Simulation summary

At the r2SCAN + Boltzmann transport with a constant mean free path level, tetragonal Ca1 Ge1 H1 Ni1 (P4/nmm, #129) (after r2SCAN structural relaxation) (remark: not checked against measurements) shows a transverse orbital magnetoresistance Δρ/ρ (averaged over three axes, with field times mean free path at 100 T nm) of 0.98 %, a transverse orbital magnetoresistance Δρ/ρ (averaged over three axes, with field times mean free path at 1000 T nm) of 47 %, a longitudinal orbital magnetoresistance Δρ/ρ (averaged over three axes, with field times mean free path at 100 T nm) of 0.092 % and a longitudinal orbital magnetoresistance Δρ/ρ (averaged over three axes, with field times mean free path at 1000 T nm) of 2.0 %.